First-principles data

Formula, Space group, System, Theory, Remark, Result
MnNb3S6, P6322, "(0001) surface, ending in half a plane of Mn over 3 S", DFT (r2SCAN), -, WF 4.0 eV
ScSiSe3, #148, -, r2SCAN+rVV10 with HSE06 band edges, -, p-type pinning level above the valence band edge 0.70 eV; n-type doping limit (E_CBM − EF) -0.27 eV
olivine-type Mg2GeS4 (100) surface, -, "terminated by Mg over 2 S, from the bulk band edges", hybrid DFT (HSE06), -, ionization energy 7.6 eV
zircon-type HfSiO4, -, substitutional Al impurity at the Si site next to a substitutional P impurity at the Si site, hybrid DFT (HSE06), -, metastable (0/-1) defect level above the top of the valence band 6.92 eV; metastable (0/-1) defect level below the bottom of the conduction band 0.32 eV
LaCO, #12, -, r2SCAN with HSE06 band edges, only lower bounds, p-type pinning level above the valence band edge 3.25 eV; n-type doping limit (E_CBM − EF) -0.23 eV
Zn2GeSiN4, P21, "N vacancy, site 2a at 0.44 0.87 0.39", hybrid DFT (HSE06), -, (+3/+1) defect level above the top of the valence band 0.23 eV; (+3/+1) defect level below the bottom of the conduction band 3.93 eV; (+1/0) defect level above the top of the valence band 2.86 eV; (+1/0) defect level below the bottom of the conduction band 1.30 eV; (0/-1) defect level above the top of the valence band 3.31 eV; (0/-1) defect level below the bottom of the conduction band 0.85 eV
ordered BeTe0.6Se0.4, #119, "H interstitial, at the chemical potential limit most favorable to the defect", r2SCAN with HSE06 band edges, -, charge-state +1 formation energy (EF at the VB maximum) 1.46 eV; charge-state -1 formation energy (EF at the VB maximum) 3.21 eV
MgO, -, substitutional F impurity at the O site next to a substitutional Ti impurity at the Mg site, hybrid DFT (HSE06), -, (+3/+2) defect level above the top of the valence band 2.56 eV; (+3/+2) defect level below the bottom of the conduction band 3.98 eV; (+2/+1) defect level above the top of the valence band 4.25 eV; (+2/+1) defect level below the bottom of the conduction band 2.29 eV; (+1/0) defect level above the top of the valence band 6.23 eV; (+1/0) defect level below the bottom of the conduction band 0.31 eV
Lu2CCl2, R-3m, -, r2SCAN+rVV10, -, exfoliation energy normalised by in-plane area 15.3 meV/Å²; layer exfoliation energy (ΔE_exf) 34 meV/atom; monolayer ionization potential 5.85 eV; electron affinity (EA) of a single layer 4.65 eV
BaSe2 (20-1) surface, #15, "terminated by Se over Ba, from the bulk band edges", r2SCAN+rVV10, -, CBM depth below vacuum 3.1 eV
trirutile Fe2TeO6, -, "neutral O monovacancy, 8j, frac. coords. 0.31 0.31 0.34, μ_O at the O-rich limit", r2SCAN+U, -, change in net magnetisation 0.0 Bohr magnetons
Tutton salt Cs2Fe(SO4)2·6H2O (10-2) surface, -, terminated by a half layer of H over a half layer of H and H, r2SCAN+U, -, change in distance of the outermost H atoms from the slab midplane on relaxation -1.06 Å
tetragonal Cu2CdGeSe4, -, "neutral Cd monovacancy, Cd-rich chemical potentials", DFT (r2SCAN), -, defect formation energy (no ionic relaxation) 2.00 eV; change in net magnetisation 0.0 Bohr magnetons
CaVO3, P-1, "(110) surface, ending in O over O and Ca", r2SCAN+U, -, change in distance of the outermost O atoms from the slab midplane on relaxation 0.07 Å
HfNbCoSi2, C2/m, "(20-1) surface, ending in Hf over NbSi", DFT (r2SCAN), -, change in distance of the outermost Hf atoms from the slab midplane on relaxation -0.08 Å
MoFe2B4, Immm, "(011) surface, ending in half a plane of Mo over Fe", DFT (r2SCAN), -, change in distance of the outermost Mo atoms from the slab midplane on relaxation -0.25 Å